crystal, space group, case, functional, remark, result
C1b MnAuSb, -, "(111) surface, outermost layer Mn, subsurface Au", DFT-r2SCAN, -, WF 3.94 eV
wurtzite GaN, -, complex formed by substitutional S on the N site and a vacancy on the N sublattice, DFT-HSE06, shallow levels aren't counted, highest stable charge state q_max 2 e; lowest stable charge state q_min 0 e
C5H6AgN3O3, P1, -, r²SCAN+rVV10, -, computed electronic band gap of a single layer 2.77 eV
baddeleyite-type TiO2, P21/c, "C on O's site, site 4e at 0.05 0.74 0.54", DFT-HSE06, -, E(4+/3+) - E_VBM 2.57 eV; E_CBM - E(4+/3+) 1.27 eV; E(0/2−) - E_VBM 2.64 eV; E_CBM - E(0/2−) 1.20 eV